According to HSE06 on r2SCAN geometries, an In atom (bonded to 6 O; 3.51 Å from the defect) at interstitial H (charge -1; as a hydroxyl; nearest metals Zn at 2.6 Å, In at 2.6 Å, In at 2.7 Å, In at 2.8 Å and In at 2.8 Å) in a-InZnO (In:Zn = 5:1) (remark: such values missed their lab check, which had only other elements; a learned potential made the glass; it may ionize in a larger cell; metals trap two of the electrons, and in HSE06 such forms are almost never as stable as charge +1; includes a lasting rearrangement of the glass) has a quadrupole coupling C_Q of ¹¹⁵In of -121 MHz.
According to LAK on r2SCAN geometries, an In atom (bonded to 6 O; 2.68 Å from the defect) at interstitial H (charge -1; as a hydroxyl; nearest metals In at 2.5 Å, In at 2.7 Å, In at 2.7 Å, In at 2.7 Å and In at 2.8 Å) in amorphous In-Ga oxide (In:Ga = 2:1) (remark: such values missed their lab check, which had only other elements; a learned potential made the glass; metals trap two of the electrons, and in HSE06 such forms are almost never as stable as charge +1; includes a lasting rearrangement of the glass) has a quadrupole coupling C_Q of ¹¹⁵In of 196 MHz.
At the r2SCAN level, an In atom (bonded to 5 O; 2.66 Å from the defect) at interstitial H (charge +1; as a hydroxyl; nearest metals Zn at 2.3 Å, In at 2.6 Å, In at 2.7 Å, In at 2.8 Å and In at 3.0 Å) in a-InZnO (In:Zn = 2:1) (remark: such values missed their lab check, which had only other elements; a learned potential made the glass; the sign means little, as η is near 1) shows a quadrupole coupling C_Q of ¹¹⁵In of 209 MHz and a field-gradient asymmetry η of 0.99.
At the HSE06 on r2SCAN geometries level, an In atom (bonded to 5 O; 4.00 Å from the defect) at an O vacancy (charge 0; the missing O was bonded to 2 In, 1 Ga and 1 Zn; nearest metals In at 1.9 Å, Ga at 2.2 Å, Zn at 2.4 Å, In at 2.8 Å and Ga at 3.5 Å) in amorphous indium gallium zinc oxide with an atomic ratio of In:Ga:Zn = 2:3:1 (remark: such values missed their lab check, which had only other elements; a learned potential made the glass) shows a quadrupole coupling C_Q of ¹¹⁵In of 171 MHz.